Relaxed structures from a DFT study of the Se vacancy at the Zn core of the 30° Shockley partial in ZnSe (F-43m)

They can include metastable forms and reference structures, such as a clean host or a free molecule. Learned potentials proposed many of the starting structures, and made any amorphous part.

The defect in the dipole's cell (Se287Zn288, charge +2), relaxed in r2SCAN:
575
Lattice="21.4935 -19.6491 0.9503 20.2659 19.6491 -1.1305 0 0 16.0278" pbc="T T T"
Se 11.013 9.369 -0.535
Zn 27.247 10.277 -0.524
Se 27.242 12.697 -0.484
Se 15.689 6.113 -0.381
Se 22.657 6.189 -0.369
Zn 17.991 6.939 -0.355
Zn 24.961 7.006 -0.424
Se 17.99 9.391 -0.38
Se 24.944 9.431 -0.431
Zn 13.335 10.172 -0.439
Zn 20.3 10.223 -0.379
Se 13.363 12.651 -0.435
Se 20.318 12.67 -0.355
Zn 15.695 13.458 -0.364
Zn 22.635 13.509 -0.386
Se 22.669 15.952 -0.317
Zn 18.085 16.76 -0.271
Zn 13.686 0.39 -0.032
Zn 18.445 -2.874 0.088
Zn 25.397 -2.915 0.116
Se 27.878 -6.96 0.25
Se 16.167 -3.695 0.153
Se 30.215 -3.638 0.234
Se 13.922 -6.967 0.332
Zn 30.206 -6.157 0.328
Zn 11.546 -2.864 0.291
Zn 9.296 -6.14 0.542
Se 9.276 -3.728 0.617
Zn 32.58 -2.93 0.571
Se 37.239 -3.725 0.658
Zn 4.729 -2.848 0.749
Se 32.789 -0.431 0.847
Se 39.693 -0.428 0.806
Se 4.808 -0.401 0.856
Zn 37.423 0.415 0.854
Zn 2.545 0.428 0.953
Zn 9.388 0.275 1.05
Se 37.581 2.862 1.057
Zn 5.125 3.669 1.195
Zn 33.091 3.8 1.198
Se 33.065 6.209 1.267
Zn 23.745 0.66 1.357
Zn 30.778 0.671 1.353
Se 9.817 2.757 1.367
Se 30.743 3.029 1.448
Zn 7.521 6.879 1.403
Se 12.166 6.04 1.536
Zn 28.426 7.053 1.451
Se 28.413 9.464 1.469
Zn 26.09 13.52 1.534
Zn 12.166 3.531 1.589
Zn 26.18 3.768 1.584
Se 26.138 6.18 1.584
Zn 14.474 6.882 1.61
Zn 21.473 6.974 1.646
Se 14.496 9.358 1.572
Se 21.467 9.411 1.625
Zn 16.812 10.185 1.621
Zn 23.775 10.245 1.58
Se 16.843 12.647 1.639
Se 23.778 12.678 1.609
Se 16.946 2.851 1.72
Se 23.877 2.986 1.704
Zn 19.218 3.695 1.719
Se 19.182 6.136 1.659
Zn 19.166 13.481 1.654
Se 19.214 15.935 1.724
Zn 21.544 16.78 1.7
Se 21.749 -0.429 1.941
Se 28.727 -0.442 1.881
Zn 17.129 0.406 1.916
Zn 21.933 -2.899 2.049
Se 14.876 -0.429 1.975
Se 24.253 -16.767 2.108
Zn 19.646 -15.947 2.133
Se 19.642 -3.682 2.108
Se 26.667 -3.667 2.147
Zn 14.971 -2.871 2.142
Se 19.703 -13.494 2.209
Se 26.662 -13.508 2.228
Zn 22.029 -12.68 2.192
Se 22.044 -10.216 2.215
Zn 24.366 -9.428 2.235
Se 17.387 -6.948 2.233
Se 24.361 -6.943 2.203
Zn 26.695 -6.206 2.231
Zn 19.686 -6.142 2.181
Zn 29.026 -2.953 2.224
Zn 15.129 -12.641 2.291
Se 29.024 -10.271 2.322
Se 15.106 -10.212 2.328
Zn 17.417 -9.393 2.25
Zn 12.752 -6.134 2.336
Se 12.707 -3.717 2.289
Zn 31.347 -9.468 2.404
Se 31.364 -6.968 2.35
Zn 10.468 -9.378 2.479
Se 10.45 -6.962 2.529
Zn 33.705 -6.199 2.515
Se 33.749 -3.712 2.576
Zn 8.136 -2.821 2.63
Se 5.831 -3.705 2.736
Zn 36.108 -2.908 2.665
Se 36.242 -0.44 2.845
Zn 40.864 0.418 2.818
Se 1.38 -0.412 2.947
Zn 6.017 0.366 2.867
Zn 34.011 0.466 2.874
Se 8.227 -0.463 2.983
Zn 36.485 3.717 3.072
Se 6.264 2.839 3.198
Se 34.148 2.887 3.18
Zn 31.918 7.027 3.288
Zn 8.663 3.494 3.384
Se 8.674 6.026 3.409
Se 29.585 6.23 3.447
Zn 29.548 3.836 3.461
Zn 10.988 6.863 3.518
Se 11.008 9.359 3.47
Zn 27.244 10.273 3.485
Se 27.24 12.692 3.523
Se 13.43 2.797 3.632
Se 15.685 6.105 3.624
Zn 24.957 6.996 3.595
Se 17.988 9.387 3.628
Se 24.941 9.421 3.577
Zn 13.331 10.166 3.567
Zn 20.297 10.222 3.63
Se 13.362 12.646 3.573
Zn 15.694 13.456 3.643
Zn 22.634 13.507 3.621
Se 27.279 2.883 3.661
Zn 15.712 3.644 3.698
Zn 22.654 3.731 3.73
Se 22.662 6.155 3.656
Zn 17.986 6.933 3.657
Se 20.316 12.669 3.653
Se 22.668 15.95 3.692
Zn 18.084 16.76 3.736
Se 20.408 2.879 3.756
Se 11.441 -0.513 3.857
Se 18.32 -0.42 3.939
Zn 20.559 0.462 3.921
Zn 28.064 0.665 3.89
Zn 13.644 0.325 3.981
Se 20.77 -16.777 4.128
Zn 23.109 -15.955 4.113
Se 23.123 -3.661 4.12
Zn 18.438 -2.87 4.098
Se 23.172 -13.492 4.192
Zn 18.569 -12.668 4.22
Zn 25.508 -12.7 4.225
Se 18.568 -10.218 4.249
Se 25.531 -10.223 4.242
Zn 20.884 -9.416 4.22
Se 20.859 -6.95 4.194
Zn 23.16 -6.179 4.199
Zn 16.21 -6.13 4.236
Se 16.159 -3.689 4.154
Se 30.242 -3.654 4.249
Zn 25.486 -3.502 4.207
Se 16.247 -13.493 4.282
Zn 27.865 -9.457 4.308
Zn 13.944 -9.391 4.34
Se 13.916 -6.964 4.334
Se 27.872 -6.956 4.266
Zn 30.209 -6.179 4.341
Zn 11.562 -2.844 4.33
Se 11.626 -10.204 4.466
Zn 9.29 -6.128 4.553
Se 9.274 -3.722 4.613
Zn 32.608 -2.933 4.586
Se 37.238 -3.726 4.667
Zn 4.727 -2.85 4.759
Se 39.694 -0.429 4.81
Se 4.807 -0.403 4.879
Se 32.804 -0.436 4.868
Zn 37.425 0.415 4.862
Zn 2.544 0.425 4.964
Se 37.581 2.862 5.064
Zn 5.112 3.672 5.187
Zn 33.09 3.799 5.203
Se 33.064 6.208 5.275
Se 9.897 2.764 5.439
Zn 7.514 6.891 5.378
Zn 30.818 0.658 5.464
Se 30.744 3.022 5.45
Se 12.183 6.084 5.542
Zn 28.42 7.043 5.469
Se 28.41 9.455 5.475
Zn 26.095 13.524 5.539
Zn 12.199 3.601 5.588
Se 26.134 6.161 5.592
Zn 14.494 6.9 5.617
Se 14.502 9.371 5.58
Se 21.468 9.409 5.631
Zn 16.817 10.191 5.628
Zn 23.775 10.247 5.587
Se 16.844 12.652 5.647
Se 23.781 12.681 5.615
Se 16.941 2.851 5.727
Se 23.902 2.887 5.73
Zn 26.18 3.748 5.72
Se 19.18 6.134 5.67
Zn 21.471 6.973 5.659
Zn 19.166 13.482 5.661
Se 19.212 15.936 5.732
Zn 21.541 16.781 5.707
Zn 10.267 0.276 5.764
Zn 19.215 3.692 5.764
Se 21.745 -0.446 5.932
Zn 17.128 0.408 5.929
Se 14.877 -0.433 5.991
Se 28.727 -0.425 5.951
Se 24.246 -16.768 6.114
Zn 19.646 -15.948 6.14
Se 19.632 -3.689 6.108
Se 19.702 -13.496 6.216
Se 26.657 -13.505 6.229
Zn 22.029 -12.684 6.2
Se 22.042 -10.221 6.224
Zn 24.364 -9.437 6.242
Se 17.383 -6.952 6.237
Se 24.361 -6.954 6.21
Zn 19.681 -6.146 6.199
Zn 29.03 -2.957 6.211
Zn 14.979 -2.871 6.161
Zn 21.923 -2.91 6.152
Zn 15.128 -12.641 6.297
Se 29.022 -10.266 6.321
Se 15.103 -10.213 6.333
Zn 17.414 -9.396 6.257
Zn 26.705 -6.256 6.297
Se 12.718 -3.733 6.305
Se 26.695 -3.738 6.251
Zn 31.348 -9.472 6.413
Se 31.365 -6.972 6.365
Zn 12.753 -6.15 6.35
Zn 23.786 0.615 6.412
Zn 10.464 -9.386 6.486
Se 10.448 -6.97 6.532
Zn 33.707 -6.202 6.525
Se 33.751 -3.716 6.596
Zn 8.165 -2.857 6.648
Se 5.845 -3.696 6.743
Zn 36.11 -2.91 6.677
Zn 40.859 0.419 6.826
Se 8.214 -0.439 6.907
Se 36.253 -0.443 6.856
Zn 5.982 0.441 6.875
Zn 34.026 0.464 6.898
Se 1.374 -0.412 6.955
Zn 36.484 3.718 7.079
Se 6.276 2.882 7.196
Se 34.149 2.888 7.185
Zn 31.922 7.035 7.299
Zn 8.671 3.613 7.372
Se 8.667 6.096 7.404
Zn 29.583 3.843 7.486
Se 29.596 6.24 7.455
Zn 10.999 6.874 7.534
Se 11.012 9.368 7.483
Zn 27.244 10.273 7.492
Se 27.24 12.693 7.529
Se 13.44 2.827 7.638
Se 15.688 6.112 7.634
Zn 24.96 6.995 7.605
Se 17.988 9.39 7.635
Se 24.942 9.422 7.581
Zn 13.334 10.17 7.578
Zn 20.298 10.222 7.637
Se 13.363 12.648 7.584
Zn 22.634 13.508 7.627
Se 27.351 2.904 7.693
Zn 15.732 3.653 7.716
Se 22.665 6.155 7.66
Zn 17.989 6.938 7.669
Se 20.317 12.669 7.659
Zn 15.695 13.457 7.652
Se 22.668 15.951 7.696
Zn 18.085 16.76 7.745
Se 20.436 2.853 7.762
Zn 22.695 3.735 7.76
Se 11.45 -0.468 7.936
Se 18.31 -0.428 7.947
Zn 27.513 0.503 7.94
Se 25.279 -0.447 7.958
Zn 13.685 0.389 7.983
Zn 20.559 0.41 7.955
Se 20.769 -16.777 8.136
Zn 23.109 -15.955 8.124
Se 23.113 -3.708 8.141
Zn 18.439 -2.876 8.109
Se 23.174 -13.494 8.2
Zn 18.568 -12.67 8.227
Zn 25.511 -12.705 8.235
Zn 20.879 -9.417 8.228
Se 20.859 -6.956 8.201
Zn 23.17 -6.185 8.213
Zn 16.211 -6.136 8.246
Se 16.162 -3.698 8.164
Zn 25.401 -2.938 8.194
Se 16.246 -13.492 8.289
Se 18.565 -10.221 8.256
Se 25.531 -10.229 8.251
Zn 27.871 -9.482 8.33
Zn 13.947 -9.395 8.349
Se 13.919 -6.97 8.345
Se 27.888 -6.985 8.303
Se 30.222 -3.64 8.264
Zn 11.544 -2.865 8.304
Zn 30.209 -6.161 8.352
Se 11.629 -10.198 8.474
Zn 9.294 -6.143 8.556
Se 9.274 -3.731 8.629
Zn 32.586 -2.921 8.593
Se 37.239 -3.726 8.678
Zn 4.728 -2.849 8.762
Se 39.696 -0.428 8.821
Se 4.808 -0.402 8.87
Se 32.776 -0.423 8.864
Zn 37.427 0.415 8.875
Zn 2.544 0.427 8.967
Zn 9.388 0.274 9.063
Se 37.582 2.862 9.07
Zn 5.124 3.667 9.209
Zn 33.099 3.802 9.216
Se 33.07 6.212 9.283
Zn 30.764 0.674 9.423
Se 9.816 2.756 9.381
Zn 7.521 6.875 9.42
Se 30.763 3.035 9.469
Zn 28.419 7.046 9.473
Se 28.411 9.46 9.481
Zn 26.089 13.519 9.547
Zn 12.165 3.53 9.604
Se 12.165 6.039 9.551
Se 26.134 6.17 9.6
Zn 14.473 6.881 9.625
Se 14.495 9.357 9.587
Se 21.467 9.405 9.636
Zn 16.811 10.185 9.636
Zn 23.773 10.243 9.592
Se 23.777 12.677 9.62
Se 16.952 2.849 9.735
Se 23.9 2.857 9.742
Zn 26.155 3.75 9.688
Se 19.184 6.126 9.673
Zn 21.476 6.967 9.667
Se 16.843 12.647 9.654
Zn 19.165 13.482 9.667
Se 19.215 15.936 9.739
Zn 21.545 16.78 9.714
Zn 19.234 3.68 9.756
Se 21.789 -0.422 9.946
Se 28.718 -0.411 9.936
Zn 17.129 0.403 9.937
Se 14.874 -0.43 9.988
Zn 24.058 0.419 9.964
Se 24.253 -16.768 10.122
Zn 19.645 -15.948 10.147
Se 19.626 -3.689 10.12
Zn 21.909 -2.876 10.128
Se 19.702 -13.496 10.223
Se 26.661 -13.509 10.242
Zn 22.028 -12.683 10.206
Se 22.043 -10.221 10.23
Se 17.384 -6.951 10.247
Se 24.36 -6.957 10.22
Zn 19.684 -6.143 10.203
Se 26.651 -3.688 10.185
Zn 14.968 -2.871 10.156
Zn 28.976 -2.907 10.219
Zn 15.131 -12.64 10.306
Se 29.027 -10.278 10.346
Se 15.106 -10.211 10.342
Zn 17.416 -9.394 10.266
Zn 24.365 -9.432 10.25
Zn 26.678 -6.181 10.272
Se 12.704 -3.718 10.302
Zn 31.345 -9.464 10.422
Se 31.364 -6.965 10.374
Zn 12.75 -6.134 10.35
Zn 10.465 -9.379 10.494
Se 10.448 -6.963 10.543
Zn 33.703 -6.193 10.532
Se 33.743 -3.708 10.599
Zn 8.135 -2.822 10.643
Se 5.831 -3.706 10.749
Zn 36.102 -2.907 10.683
Zn 40.866 0.418 10.834
Se 36.24 -0.44 10.859
Zn 6.016 0.366 10.881
Zn 34.007 0.464 10.893
Se 8.226 -0.464 10.996
Se 1.382 -0.412 10.962
Zn 36.489 3.718 11.087
Se 6.264 2.839 11.213
Se 34.157 2.887 11.195
Zn 31.921 7.036 11.303
Zn 8.662 3.492 11.399
Se 8.674 6.024 11.426
Zn 29.563 3.844 11.481
Se 29.596 6.242 11.46
Zn 10.987 6.864 11.532
Se 11.009 9.359 11.486
Zn 27.244 10.274 11.497
Se 27.24 12.694 11.536
Se 13.43 2.796 11.645
Se 15.685 6.105 11.637
Zn 24.953 7.001 11.604
Se 17.989 9.385 11.64
Se 24.941 9.427 11.589
Zn 13.331 10.168 11.582
Zn 20.296 10.225 11.638
Se 13.363 12.647 11.587
Zn 22.635 13.508 11.634
Se 27.341 2.894 11.676
Zn 15.714 3.642 11.71
Zn 22.707 3.707 11.733
Se 22.666 6.143 11.662
Zn 17.988 6.931 11.667
Se 20.317 12.671 11.665
Zn 15.694 13.457 11.657
Se 22.67 15.951 11.706
Zn 18.083 16.76 11.75
Se 20.436 2.859 11.767
Se 11.439 -0.513 11.871
Se 25.268 -0.434 11.943
Zn 20.589 0.418 11.93
Zn 27.509 0.476 11.916
Se 18.324 -0.419 11.951
Zn 13.643 0.325 11.995
Se 20.77 -16.777 12.142
Zn 23.109 -15.955 12.128
Se 23.124 -3.69 12.125
Zn 18.431 -2.868 12.11
Se 23.173 -13.493 12.206
Zn 18.571 -12.668 12.235
Zn 25.508 -12.699 12.24
Zn 20.883 -9.413 12.234
Se 20.863 -6.953 12.206
Zn 23.169 -6.16 12.211
Se 16.153 -3.689 12.168
Zn 25.426 -2.902 12.163
Se 16.249 -13.492 12.297
Se 18.569 -10.22 12.263
Se 25.532 -10.224 12.257
Zn 27.862 -9.444 12.326
Se 13.916 -6.961 12.348
Se 27.871 -6.95 12.285
Zn 16.21 -6.129 12.25
Se 30.209 -3.631 12.26
Zn 11.562 -2.844 12.344
Zn 13.947 -9.387 12.354
Zn 30.197 -6.146 12.354
Se 11.63 -10.197 12.48
Zn 9.29 -6.127 12.566
Se 9.274 -3.721 12.627
Zn 32.571 -2.92 12.596
Se 37.237 -3.726 12.681
Zn 4.728 -2.849 12.773
Se 39.693 -0.428 12.825
Se 4.808 -0.402 12.893
Se 32.774 -0.422 12.87
Zn 37.423 0.415 12.875
Zn 2.545 0.426 12.979
Se 37.583 2.862 13.08
Zn 5.112 3.673 13.201
Zn 33.099 3.803 13.218
Se 33.071 6.213 13.288
Zn 30.761 0.676 13.419
Zn 7.514 6.895 13.393
Se 9.897 2.763 13.454
Se 30.761 3.038 13.464
Zn 28.42 7.05 13.473
Se 28.412 9.463 13.488
Zn 12.2 3.602 13.6
Zn 26.152 3.758 13.647
Se 12.185 6.084 13.556
Se 26.135 6.178 13.601
Zn 14.495 6.9 13.628
Zn 21.47 6.982 13.647
Se 14.503 9.371 13.593
Se 21.467 9.418 13.638
Zn 16.819 10.192 13.64
Zn 23.776 10.251 13.598
Se 23.783 12.686 13.629
Zn 26.097 13.526 13.552
Se 16.944 2.853 13.737
Se 23.897 2.872 13.746
Zn 19.225 3.685 13.746
Se 19.181 6.131 13.677
Se 16.846 12.652 13.66
Zn 19.168 13.483 13.674
Se 19.214 15.936 13.745
Zn 21.542 16.781 13.72
Zn 10.269 0.276 13.779
Se 28.72 -0.411 13.948
Zn 17.128 0.408 13.93
Zn 24.05 0.432 13.873
Se 14.877 -0.432 14.004
Se 21.786 -0.416 13.952
Se 24.247 -16.767 14.129
Se 19.626 -3.687 14.12
Zn 21.909 -2.873 14.092
Zn 19.647 -15.947 14.155
Se 19.703 -13.495 14.231
Se 26.658 -13.504 14.244
Zn 22.03 -12.682 14.214
Se 22.044 -10.22 14.237
Se 24.36 -6.954 14.219
Zn 19.685 -6.142 14.203
Se 26.647 -3.678 14.19
Zn 14.979 -2.87 14.175
Zn 28.975 -2.907 14.22
Zn 15.132 -12.638 14.31
Se 29.023 -10.262 14.335
Se 15.106 -10.209 14.347
Zn 17.416 -9.393 14.27
Zn 24.366 -9.429 14.254
Se 17.385 -6.95 14.25
Zn 26.677 -6.171 14.269
Se 12.718 -3.731 14.321
Zn 31.347 -9.464 14.424
Se 31.363 -6.964 14.371
Zn 12.755 -6.148 14.364
Zn 10.466 -9.381 14.499
Se 10.45 -6.965 14.546
Zn 33.703 -6.194 14.535
Se 33.743 -3.708 14.598
Zn 8.167 -2.856 14.662
Zn 36.103 -2.908 14.687
Se 5.847 -3.695 14.757
Zn 40.859 0.419 14.84
Se 8.215 -0.438 14.922
Se 36.243 -0.44 14.865
Zn 5.983 0.442 14.889
Zn 34.01 0.463 14.889
Se 1.374 -0.411 14.969
Zn 36.484 3.718 15.094
Se 6.276 2.883 15.21
Se 34.15 2.886 15.202
Zn 31.924 7.039 15.307
Zn 8.671 3.614 15.385
Se 8.668 6.097 15.418
Zn 29.585 3.852 15.475
Se 29.597 6.248 15.465
Zn 11.001 6.875 15.546
Se 13.441 2.828 15.651
Se 27.347 2.916 15.656
Zn 15.732 3.654 15.722
Zn 22.675 3.774 15.684
Se 20.429 2.866 15.768
Se 25.27 -0.43 15.925
Zn 20.553 0.42 15.907
Zn 27.503 0.517 15.879
Se 11.451 -0.466 15.952
Se 18.309 -0.425 15.954
Zn 23.11 -15.953 16.138
Se 23.114 -3.701 16.111
Se 20.77 -16.776 16.151
Se 23.175 -13.491 16.214
Zn 18.569 -12.668 16.241
Zn 25.512 -12.7 16.249
Zn 20.881 -9.414 16.238
Se 20.86 -6.953 16.212
Zn 23.17 -6.178 16.209
Se 16.246 -13.492 16.303
Se 18.567 -10.219 16.27
Se 25.531 -10.222 16.265
Zn 27.868 -9.462 16.333
Zn 16.214 -6.134 16.256
Zn 13.95 -9.392 16.362
Se 11.631 -10.195 16.487
